DFT results

[MACE-MPA-0 (machine-learned potential)] CrPd₆Au₂ [C2/m, monoclinic] (remark: without LO-TO splitting): top zone-centre optical mode = 176 cm-1
[DFT-r2SCAN] PbSn₅Te₆ [C2/m, monoclinic]: average volume per atom = 33 Å^3/atom
[DFT-r2SCAN] WPdNi2Ge2 [P4mm], +2.25% shear strain between [110] and [001]: avg. NN distance rNN = 2.417 Å, shortest Ni nearest-neighbour distance = 2.365 Å, distance from nickel to the furthest atom in its first coordination sphere = 2.882 Å
[DFT-PBEsol] Ti₈Ir [I4/mmm, tetragonal]: electronic DOS in a window of about ±0.2 eV centered on the Fermi energy = 1.708 states/eV per atom